## m-HfO₂ (-111) slab in vacuum (P21/c, 6 cation layers), 2 substitutional Gd (Hf site, second cation layer) and 1 V_O per 44 Å² supercell, clean slab
PBEsol on r²SCAN+rVV10 geometries results
remark: not checked against measurements; includes a move of the O vacancy to the surface
solution energy (taking up bixbyite Gd2O3 and giving off monoclinic HfO2): 0.280 eV per Gd
change on doping in the vacuum-level step (face near the dopants minus far face): -0.32 eV

## substrate-free ultrathin film of anatase-type TiO₂ (parent space group I41/amd, (101) orientation, 6 cation layers), 2 × 1 lateral supercell, no passivation, Gd_Ti ×2 and V_O ×1 per 39 Å² cell, dopants in the mid-slab layers
one-shot HSE06 on r²SCAN+rVV10 orbitals and geometries results
remark: not checked against measurements
solution energy (taking up bixbyite Gd2O3 and giving off rutile TiO2): 1.044 eV per Gd

## free-standing fluorite (Fm-3m) CeO₂(111) slab with 6 cation layers, 1 × 2 lateral supercell, no passivation, Gd_Ce ×2 and V_O ×1 per 102 Å² cell, dopants in the mid-slab layers
r²SCAN+rVV10 results
remark: not checked against measurements
solution energy (taking up bixbyite Gd2O3 and giving off fluorite CeO2): 0.300 eV per Gd
magnitude of the change on doping in the vacuum-level step: 0.12 eV